[a mean-field microkinetic model on RPBE//rev-vdW-DF2 (worse than guessing on published processes)] thermal ALD of Ni2Si on Ni-terminated δ-Ni2Si(100) (axes b < a < c) from NiCp(NO), then SiH2I2, doses: 10 Pa for 2 s then 100 Pa for 10 s, with 5 s purges (remark: this model missed its lab check; the precursor already loosens a ligand as it lands; the model has no sink for the precursor's carbon, so any that stays limits growth; some by-products' volatility is assumed; saturation is unsure, as dense layers rebuild the surface; self-limited growth, off the film's composition): net GPC (Ni, 200 °C) = 2.2 atoms/nm², net GPC (Si, 200 °C) = 3.4 atoms/nm², net GPC (Ni, 300 °C) = 2.0 atoms/nm², net GPC (Si, 300 °C) = 2.8 atoms/nm²
[a mean-field microkinetic model on r2SCAN+rVV10//rev-vdW-DF2 (worse than guessing on published processes)] NiSi thermal ALD on Ni/Si-terminated NiSi(111) using sequential pulses of NiCl2(TMEDA), SiCl4 and H2, doses: 10 Pa for 2 s then 100 Pa for 10 s then 100 Pa for 10 s, with 5 s purges, tmeda: tetramethylethylenediamine (remark: this model missed its lab check; growth from the precursor alone may be false; the model has no sink for the precursor's carbon, so any that stays limits growth; some by-products' volatility is assumed; the precursor may be bound too weakly, as this method favours another spin; no growth of NiSi; that may be false, as this functional puts deposition too far uphill): net GPC (Ni, 100 °C) = 0.00 atoms/nm², net GPC (Si, 100 °C) = 0.00 atoms/nm²
[a mean-field microkinetic model on r2SCAN+rVV10//rev-vdW-DF2 (worse than guessing on published processes)] thermal ALD of NiSi2 on Si-terminated NiSi2(111) from NiCp(NO), then Si2H6, doses: 10 Pa for 2 s then 100 Pa for 10 s, with 5 s purges (remark: this model missed its lab check; growth from the precursor alone may be false; the model has no sink for the precursor's carbon, so any that stays limits growth; saturation is unsure, as dense layers rebuild the surface; no growth of NiSi2, with solid SiO2 favoured; that may be false, as this functional puts deposition too far uphill): net GPC (Ni, 200 °C) = 0.00 atoms/nm², net GPC (Si, 200 °C) = 0.00 atoms/nm², net GPC (Ni, 300 °C) = 0.00 atoms/nm², net GPC (Si, 300 °C) = 0.00 atoms/nm², net GPC (Ni, 400 °C) = 0.010 atoms/nm², net GPC (Si, 400 °C) = 0.020 atoms/nm²